Calculated properties

At the HSE03 level, Cd4 Se1 Te3 [P6_3mc, No. 186] (remark: doubtful: it includes the strain energy of another functional's geometry) shows an alloy formation enthalpy from the P63mc parent compounds CdTe and CdSe of 7.430 meV atom⁻¹. At the HSE03 level, Cd8 Se7 Te1 [P3m1, No. 156] (remark: doubtful: it includes the strain energy of another functional's geometry) shows an alloy formation enthalpy from the P63mc parent compounds CdTe and CdSe of 5.969 meV atom⁻¹.